Se2 Sn1 Te2 Zr1, atomically thin sheet, -1.2% in-plane biaxial strain by PET-OMAD-S (machine-learned potential) → strain energy per atom 2.344 meV per atom, avg. in-plane σ2D (tension > 0) -0.728 N/m